Relaxed structures from a DFT study of Cd on Al's site at the Al core of the 90° Shockley partial in AlSb (F-43m)

They can include metastable forms and reference structures, such as a clean host or a free molecule. Learned potentials proposed many of the starting structures, and made any amorphous part.

The defect in the dipole's cell (Al287CdSb288, charge +2, net moment 1 μB), relaxed in r2SCAN:
576
Lattice="21.3824 -21.4636 0.0156 23.9224 21.4636 -0.0279 0 0 17.4789" pbc="T T T"
Sb 22.262 -18.337 0.017
Al 24.758 -17.429 0.02
Sb 17.074 -14.751 0.015
Sb 24.64 -14.754 0.014
Al 19.601 -13.854 0.016
Al 27.125 -13.813 0.01
Sb 11.958 -11.189 0.024
Sb 19.564 -11.173 0.011
Sb 27.092 -11.15 0.005
Al 22.089 -10.282 0.008
Sb 22.125 -7.602 0.005
Sb 29.619 -7.596 -0.001
Al 9.384 -6.681 0.018
Al 17.089 -6.715 0.003
Al 24.649 -6.699 0.003
Al 32.134 -6.742 0.021
Sb 32.196 -4.067 0.019
Sb 9.306 -3.994 0.014
Sb 17.218 -4.03 0.002
Sb 24.778 -4.019 -0.001
Al 4.188 -3.125 0.014
Al 19.786 -3.138 -0.002
Sb 20.123 -0.469 0.011
Al 1.254 0.457 0.027
Al 8.875 0.454 0.027
Al 22.667 0.463 -0.008
Al 15.524 0.691 0.014
Sb 23.011 3.125 -0.005
Sb 38.592 3.085 0.015
Al 25.555 4.042 -0.004
Al 41.117 4.035 -0.006
Sb 33.325 6.646 0.035
Sb 18.177 6.727 -0.001
Sb 25.681 6.716 -0.001
Al 20.691 7.607 -0.006
Al 28.221 7.6 0.006
Al 35.872 7.566 0.003
Sb 13.218 10.276 -0.015
Sb 20.72 10.276 0.003
Sb 28.266 10.282 0.002
Al 15.724 11.136 0.026
Al 23.227 11.183 -0.006
Al 30.801 11.171 0.016
Sb 23.192 13.86 -0.008
Sb 30.781 13.86 -0.002
Al 18.191 14.678 -0.01
Al 25.704 14.757 -0.01
Sb 25.596 17.435 -0.018
Al 20.556 18.314 -0.017
Sb 3.816 -0.455 0.092
Al 33.303 3.943 0.088
Sb 15.697 13.792 0.073
Al 34.719 -3.273 0.214
Sb 35.255 -0.665 0.735
Cd 12.088 0.729 1.827
Sb 37.9 -0.665 1.932
Al 13.246 -6.63 2.138
Sb 13.275 -3.917 2.055
Al 15.902 -3.135 2.15
Sb 31.341 -0.497 2.124
Al 26.463 0.471 2.102
Sb 11.873 3.432 2.12
Al 7.088 4.076 2.135
Al 9.466 7.672 2.129
Sb 18.498 -18.324 2.195
Al 21.01 -17.42 2.199
Sb 20.877 -14.749 2.196
Sb 28.375 -14.725 2.177
Al 15.756 -13.899 2.199
Al 23.388 -13.853 2.193
Sb 15.75 -11.196 2.193
Sb 23.345 -11.179 2.189
Sb 30.824 -11.147 2.171
Al 10.691 -10.261 2.213
Al 18.29 -10.291 2.197
Al 25.852 -10.273 2.191
Al 33.348 -10.342 2.182
Sb 33.339 -7.698 2.186
Sb 18.331 -7.599 2.201
Sb 25.881 -7.601 2.185
Sb 10.7 -7.548 2.202
Al 20.875 -6.711 2.191
Al 28.39 -6.709 2.18
Sb 5.511 -3.998 2.206
Sb 21.006 -4.029 2.194
Sb 28.491 -4.035 2.176
Al 38.265 -3.306 2.19
Al 31.004 -3.171 2.198
Al 8.043 -3.067 2.235
Al 23.552 -3.115 2.179
Sb 16.301 -0.46 2.247
Sb 23.898 -0.448 2.16
Al 5.15 0.47 2.232
Al 18.901 0.457 2.185
Al 42.813 0.475 2.155
Sb 4.631 3.118 2.186
Sb 19.244 3.117 2.18
Sb 26.826 3.132 2.166
Al 37.186 3.889 2.196
Al 21.778 4.026 2.176
Al 29.41 3.999 2.177
Al 14.367 4.184 2.203
Sb 37.134 6.606 2.181
Sb 21.909 6.699 2.182
Sb 29.499 6.686 2.183
Sb 14.457 6.819 2.18
Al 16.97 7.629 2.192
Al 24.429 7.613 2.182
Al 32.057 7.553 2.23
Sb 16.979 10.279 2.207
Sb 24.479 10.291 2.183
Sb 32.086 10.259 2.201
Al 19.478 11.168 2.189
Al 27.003 11.19 2.184
Sb 19.438 13.834 2.189
Sb 26.985 13.874 2.178
Al 21.93 14.744 2.179
Al 29.512 14.778 2.184
Sb 21.814 17.416 2.168
Al 24.303 18.329 2.164
Sb 23.958 21.002 2.173
Al 35.834 -6.851 2.3
Sb 7.797 -0.374 2.349
Sb 34.536 3.036 2.323
Sb 35.798 -4.201 2.427
Al 33.791 0.458 2.656
Sb 12.613 -0.497 4.236
Al 38.916 0.455 4.235
Al 12.096 -3.121 4.335
Sb 41.506 -0.461 4.276
Sb 27.584 -0.45 4.323
Al 30.092 0.465 4.252
Sb 15.526 3.138 4.347
Al 25.563 4.034 4.349
Al 41.113 4.025 4.344
Al 10.715 4.258 4.344
Sb 10.698 6.883 4.339
Al 20.558 18.336 4.345
Sb 22.271 -18.335 4.381
Al 24.766 -17.425 4.382
Sb 17.071 -14.762 4.377
Sb 24.635 -14.758 4.378
Al 19.6 -13.864 4.377
Al 27.13 -13.86 4.374
Sb 11.959 -11.201 4.391
Sb 19.567 -11.185 4.374
Sb 27.079 -11.194 4.371
Al 14.486 -10.252 4.369
Al 22.092 -10.29 4.372
Al 29.574 -10.304 4.362
Sb 29.572 -7.655 4.366
Sb 22.13 -7.612 4.367
Sb 14.503 -7.54 4.351
Al 32.094 -6.883 4.372
Al 17.062 -6.671 4.377
Al 24.649 -6.703 4.366
Al 9.438 -6.608 4.397
Sb 32.091 -4.25 4.36
Sb 39.493 -4.098 4.403
Sb 17.149 -3.973 4.381
Sb 24.774 -4.027 4.358
Sb 9.447 -3.881 4.402
Al 4.165 -3.137 4.38
Al 19.742 -3.118 4.366
Al 27.295 -3.12 4.356
Sb 3.835 -0.461 4.362
Sb 20.068 -0.447 4.401
Al 1.29 0.465 4.351
Al 22.656 0.46 4.353
Sb 23.015 3.123 4.354
Sb 30.66 3.095 4.388
Sb 38.569 3.112 4.361
Sb 8.266 3.277 4.38
Al 18.047 4.021 4.374
Sb 33.32 6.633 4.442
Sb 18.159 6.691 4.376
Sb 25.69 6.713 4.359
Al 20.672 7.588 4.369
Al 28.23 7.606 4.362
Al 35.872 7.55 4.375
Al 13.218 7.672 4.369
Sb 13.213 10.314 4.373
Sb 20.712 10.259 4.368
Sb 28.282 10.295 4.364
Al 15.734 11.125 4.401
Al 23.218 11.173 4.368
Al 30.819 11.199 4.377
Sb 15.718 13.77 4.445
Sb 23.185 13.849 4.363
Sb 30.824 13.903 4.366
Al 18.193 14.698 4.384
Al 25.695 14.748 4.36
Sb 25.579 17.424 4.35
Al 15.128 0.489 4.468
Al 33.289 3.929 4.509
Al 34.512 -3.299 4.604
Al 8.787 0.686 4.644
Sb 34.008 -0.679 5.142
Al 11.215 0.699 6.101
Sb 31.349 -0.666 6.304
Sb 15.772 -11.165 6.549
Sb 18.346 -7.594 6.543
Al 20.886 -6.707 6.547
Sb 28.441 -4.083 6.549
Sb 21.014 -4.028 6.534
Al 30.956 -3.295 6.533
Al 23.558 -3.116 6.539
Sb 37.91 -0.509 6.472
Sb 23.898 -0.45 6.527
Al 26.432 0.486 6.52
Al 42.796 0.461 6.462
Sb 26.804 3.145 6.543
Sb 11.889 3.245 6.487
Al 21.789 4.02 6.542
Al 29.371 4.03 6.545
Al 14.403 4.082 6.55
Sb 14.429 6.74 6.541
Sb 21.916 6.697 6.549
Al 24.436 7.603 6.546
Al 9.459 7.689 6.54
Sb 24.478 10.281 6.55
Sb 26.971 13.855 6.545
Al 21.93 14.749 6.546
Al 29.495 14.746 6.548
Sb 21.816 17.427 6.533
Al 24.309 18.338 6.534
Sb 23.982 21.015 6.502
Sb 18.473 -18.337 6.558
Al 20.993 -17.435 6.563
Sb 20.865 -14.761 6.564
Sb 28.364 -14.709 6.579
Al 15.801 -13.853 6.563
Al 23.378 -13.866 6.564
Sb 23.334 -11.191 6.56
Sb 30.821 -11.129 6.559
Al 10.693 -10.267 6.578
Al 18.308 -10.277 6.554
Al 25.84 -10.288 6.552
Al 33.34 -10.31 6.576
Sb 33.335 -7.663 6.583
Sb 10.703 -7.556 6.58
Sb 25.862 -7.62 6.552
Al 35.843 -6.839 6.639
Al 13.256 -6.652 6.57
Al 28.37 -6.746 6.552
Sb 5.471 -4.036 6.564
Sb 13.309 -3.948 6.576
Al 38.229 -3.189 6.565
Al 7.994 -3.118 6.574
Al 15.909 -3.055 6.595
Al 4.949 0.473 6.578
Al 18.812 0.456 6.603
Sb 4.606 3.136 6.563
Sb 19.263 3.11 6.551
Al 37.283 4.01 6.582
Al 7.068 4.095 6.6
Sb 29.485 6.709 6.556
Sb 37.194 6.694 6.558
Al 16.942 7.597 6.565
Al 32.038 7.583 6.597
Sb 16.968 10.255 6.584
Sb 32.079 10.279 6.57
Al 19.472 11.143 6.555
Al 27.001 11.174 6.55
Sb 19.447 13.806 6.553
Sb 35.812 -4.189 6.716
Sb 7.474 -0.465 6.667
Sb 16.197 -0.374 6.744
Sb 34.742 3.085 6.699
Al 35.478 0.502 7.021
Sb 11.091 -0.473 8.496
Sb 27.75 -0.444 8.641
Al 39.167 0.445 8.603
Al 30.348 0.461 8.604
Al 27.114 -13.808 8.749
Sb 19.565 -11.176 8.743
Sb 27.087 -11.145 8.743
Al 14.5 -10.291 8.744
Al 22.09 -10.282 8.743
Al 29.589 -10.246 8.74
Sb 14.547 -7.599 8.723
Sb 22.126 -7.602 8.737
Sb 29.616 -7.586 8.743
Al 17.095 -6.707 8.734
Al 24.648 -6.698 8.736
Sb 39.486 -4.125 8.723
Sb 17.225 -4.026 8.72
Sb 24.777 -4.017 8.728
Al 11.797 -3.084 8.658
Al 19.79 -3.132 8.727
Al 27.302 -3.103 8.726
Sb 20.162 -0.47 8.704
Sb 41.677 -0.467 8.686
Al 1.264 0.457 8.749
Al 22.689 0.464 8.703
Sb 23.023 3.127 8.727
Sb 30.69 3.116 8.705
Sb 15.64 3.272 8.741
Al 25.562 4.042 8.73
Al 41.121 4.032 8.731
Al 18.132 4.098 8.738
Al 10.731 4.151 8.696
Sb 18.204 6.748 8.745
Sb 25.684 6.715 8.736
Sb 10.703 6.796 8.702
Al 13.213 7.631 8.727
Al 20.707 7.626 8.737
Al 28.222 7.598 8.744
Al 35.871 7.563 8.744
Sb 13.213 10.276 8.729
Sb 20.73 10.29 8.743
Sb 28.263 10.278 8.742
Al 23.234 11.192 8.735
Sb 30.769 13.848 8.743
Sb 23.195 13.867 8.732
Al 18.191 14.679 8.73
Al 25.705 14.76 8.732
Sb 25.592 17.437 8.723
Al 20.559 18.315 8.721
Sb 22.252 -18.341 8.751
Al 24.743 -17.428 8.763
Sb 17.076 -14.754 8.752
Sb 24.632 -14.753 8.752
Al 19.603 -13.857 8.751
Sb 11.959 -11.192 8.767
Al 9.37 -6.703 8.767
Al 32.133 -6.739 8.76
Sb 32.195 -4.064 8.759
Sb 9.277 -4.021 8.778
Al 4.183 -3.128 8.761
Sb 3.834 -0.453 8.81
Sb 8.301 3.136 8.755
Sb 38.594 3.084 8.753
Al 33.301 3.943 8.827
Sb 33.324 6.645 8.775
Al 15.721 11.134 8.768
Al 30.797 11.162 8.757
Sb 15.697 13.791 8.813
Al 8.622 0.456 8.885
Al 34.719 -3.272 8.954
Al 15.087 0.686 9.024
Sb 35.256 -0.664 9.476
Al 12.754 0.694 10.187
Sb 37.904 -0.664 10.671
Sb 13.333 -3.917 10.775
Al 26.476 0.473 10.834
Sb 11.941 3.194 10.832
Sb 18.497 -18.326 10.935
Al 21.009 -17.422 10.942
Sb 20.875 -14.749 10.935
Sb 28.357 -14.709 10.918
Al 15.759 -13.906 10.939
Al 23.384 -13.852 10.936
Sb 15.756 -11.206 10.932
Sb 23.341 -11.177 10.928
Sb 30.82 -11.147 10.912
Al 18.294 -10.297 10.931
Al 25.846 -10.269 10.93
Al 33.342 -10.338 10.923
Sb 33.337 -7.694 10.926
Sb 18.34 -7.608 10.928
Sb 25.876 -7.596 10.923
Sb 10.712 -7.539 10.945
Al 20.88 -6.713 10.925
Al 28.383 -6.698 10.921
Al 13.265 -6.627 10.866
Sb 21.016 -4.031 10.92
Sb 28.485 -4.024 10.915
Al 38.266 -3.305 10.93
Al 31 -3.168 10.937
Al 15.971 -3.082 10.883
Al 23.559 -3.114 10.913
Sb 16.563 -0.459 10.928
Sb 31.334 -0.494 10.863
Sb 23.92 -0.447 10.879
Al 19.053 0.452 10.92
Al 42.824 0.475 10.891
Sb 4.597 3.117 10.931
Sb 19.301 3.123 10.916
Sb 26.831 3.135 10.905
Al 37.187 3.886 10.935
Al 21.811 4.035 10.918
Al 29.412 4.001 10.917
Al 7.044 4.097 10.899
Al 14.382 4.18 10.885
Sb 37.135 6.604 10.921
Sb 21.927 6.707 10.921
Sb 29.502 6.689 10.922
Sb 14.454 6.815 10.925
Al 16.968 7.626 10.928
Al 24.442 7.618 10.922
Al 9.457 7.671 10.874
Sb 16.978 10.278 10.947
Sb 24.483 10.295 10.923
Sb 32.091 10.263 10.942
Al 19.476 11.17 10.928
Al 27.005 11.19 10.925
Sb 19.437 13.836 10.929
Sb 26.98 13.871 10.921
Al 21.93 14.746 10.919
Al 29.505 14.773 10.93
Sb 21.813 17.419 10.908
Al 24.303 18.331 10.907
Sb 23.975 21.006 10.909
Al 10.696 -10.253 10.954
Al 35.834 -6.85 11.04
Sb 5.494 -4.008 10.955
Al 8.015 -3.061 10.996
Al 5.082 0.462 11.011
Al 32.06 7.556 10.97
Sb 34.534 3.036 11.063
Sb 35.799 -4.2 11.167
Sb 7.663 -0.391 11.192
Al 33.786 0.458 11.394
Sb 12.81 -0.418 12.675
Al 12.169 -3.019 13.008
Sb 41.512 -0.46 13.013
Al 30.088 0.466 12.995
Al 38.921 0.455 12.973
Sb 15.563 3.131 13.036
Al 10.71 4.165 13.015
Sb 10.71 6.813 13.038
Sb 22.261 -18.336 13.129
Al 24.755 -17.427 13.135
Sb 17.072 -14.763 13.12
Sb 24.628 -14.758 13.122
Al 19.601 -13.864 13.119
Al 27.12 -13.852 13.118
Sb 11.961 -11.201 13.13
Sb 19.567 -11.184 13.115
Sb 27.072 -11.187 13.112
Al 14.491 -10.258 13.105
Al 22.091 -10.288 13.114
Al 29.567 -10.295 13.096
Sb 22.128 -7.609 13.109
Sb 29.567 -7.646 13.103
Sb 14.516 -7.549 13.078
Al 32.092 -6.88 13.111
Al 17.078 -6.692 13.108
Al 24.647 -6.7 13.108
Al 9.457 -6.561 13.131
Sb 32.088 -4.247 13.099
Sb 39.493 -4.099 13.143
Sb 17.188 -4.003 13.098
Sb 24.771 -4.023 13.1
Sb 9.494 -3.824 13.135
Al 4.155 -3.135 13.129
Al 19.775 -3.125 13.104
Al 27.292 -3.114 13.099
Sb 20.197 -0.465 13.129
Sb 27.577 -0.444 13.069
Al 1.274 0.463 13.115
Al 15.294 0.457 13.053
Al 22.741 0.461 13.102
Sb 23.039 3.13 13.102
Sb 30.659 3.096 13.13
Sb 38.57 3.111 13.101
Sb 8.233 3.264 13.101
Al 18.065 4.028 13.085
Al 25.579 4.041 13.095
Al 41.115 4.024 13.086
Sb 18.172 6.696 13.108
Sb 25.701 6.721 13.101
Al 20.681 7.594 13.102
Al 28.24 7.615 13.103
Al 35.872 7.551 13.114
Al 13.206 7.671 13.097
Sb 13.207 10.313 13.111
Sb 20.715 10.262 13.107
Sb 28.292 10.305 13.105
Al 15.729 11.122 13.139
Al 23.22 11.175 13.107
Al 30.83 11.215 13.116
Sb 23.184 13.85 13.104
Sb 30.843 13.923 13.105
Al 18.192 14.697 13.124
Al 25.692 14.747 13.103
Sb 25.573 17.422 13.094
Al 20.558 18.336 13.086
Sb 3.806 -0.461 13.154
Al 33.288 3.93 13.249
Sb 33.32 6.635 13.182
Sb 15.716 13.767 13.184
Al 34.511 -3.298 13.343
Al 8.825 0.677 13.421
Sb 34.005 -0.678 13.881
Al 11.207 0.717 14.436
Sb 31.347 -0.665 15.046
Sb 37.911 -0.509 15.209
Al 42.787 0.461 15.21
Sb 11.881 3.215 15.18
Al 14.36 4.083 15.182
Al 9.464 7.677 15.225
Sb 18.472 -18.336 15.304
Al 20.991 -17.433 15.311
Sb 20.864 -14.758 15.309
Sb 28.365 -14.706 15.316
Al 15.801 -13.851 15.304
Al 23.377 -13.864 15.309
Sb 15.771 -11.161 15.291
Sb 23.333 -11.189 15.303
Sb 30.823 -11.138 15.277
Al 10.696 -10.256 15.313
Al 18.309 -10.279 15.298
Al 25.839 -10.287 15.296
Al 33.339 -10.31 15.313
Sb 33.334 -7.663 15.321
Sb 18.347 -7.596 15.29
Sb 25.86 -7.618 15.295
Sb 10.711 -7.542 15.309
Al 20.886 -6.709 15.294
Al 28.369 -6.745 15.293
Al 13.265 -6.641 15.28
Sb 28.438 -4.082 15.291
Sb 5.486 -4.03 15.298
Sb 21.019 -4.03 15.288
Sb 13.326 -3.934 15.266
Al 30.955 -3.295 15.274
Al 38.228 -3.189 15.305
Al 8.002 -3.076 15.3
Al 15.94 -3.138 15.311
Al 23.563 -3.116 15.289
Sb 16.364 -0.467 15.3
Sb 23.911 -0.45 15.305
Al 18.948 0.456 15.297
Al 26.441 0.488 15.281
Sb 4.615 3.13 15.305
Sb 19.262 3.119 15.281
Sb 26.808 3.147 15.292
Al 21.795 4.026 15.283
Al 29.375 4.033 15.29
Al 37.283 4.011 15.321
Al 7.075 4.099 15.314
Sb 14.431 6.738 15.263
Sb 21.918 6.7 15.287
Sb 29.488 6.713 15.298
Sb 37.195 6.694 15.297
Al 16.941 7.596 15.288
Al 24.439 7.606 15.286
Al 32.041 7.588 15.338
Sb 16.967 10.253 15.321
Sb 24.48 10.283 15.289
Sb 32.084 10.286 15.308
Al 19.471 11.141 15.292
Al 27.004 11.177 15.289
Sb 19.445 13.804 15.293
Sb 26.976 13.858 15.284
Al 21.928 14.747 15.286
Al 29.5 14.755 15.284
Sb 21.813 17.425 15.275
Al 24.304 18.337 15.278
Sb 23.967 21.013 15.259
Al 35.842 -6.839 15.377
Sb 7.471 -0.443 15.433
Al 4.961 0.462 15.366
Sb 34.742 3.086 15.438
Sb 35.811 -4.189 15.455
Al 35.478 0.502 15.758
Sb 11.452 -0.434 16.912
Al 39.161 0.445 17.344
Al 30.351 0.46 17.349
Al 11.831 -3.06 17.354
Sb 41.667 -0.469 17.43
Sb 27.755 -0.447 17.397
Sb 30.693 3.116 17.447
Al 10.72 4.201 17.362
Sb 10.7 6.836 17.407
Al 14.496 -10.277 17.482
Al 29.597 -10.26 17.468
Sb 14.532 -7.579 17.46
Sb 39.484 -4.126 17.463
Al 27.304 -3.106 17.472
Sb 8.331 3.119 17.458
Sb 15.528 3.301 17.451
Al 18.093 4.07 17.466
Al 13.218 7.63 17.451
